Simulation summary

formula; space group; system; functional; remark; result
AlGa4P3Sb2(010); Cm; thickness t = 8.1 Å; r2SCAN meta-GGA; -; EA 4.0 eV
NiIrO4; -; (001)-cut slab, ca. 10 Å thick, in the ordered crystal's own setting, outermost O sites occupied by S; HSE06 hybrid DFT; doubtful: the cells may be in different spin or electronic states, so their differences needn't come from the stated change; theoretical band gap 0.5 eV
VNbCaO6; Cm; -; HSE06 hybrid DFT; -; formation energy -2.8 eV/atom
Rh4TiMg3; R-3m; neutral missing Mg atom (VMg) (next to 6 Mg and 8 Rh), 32-site supercell, all Δμ = 0 relative to the elemental phases; r2SCAN+rVV10; doubtful: it includes the strain energy of another functional's geometry; ΔEf 3.5 eV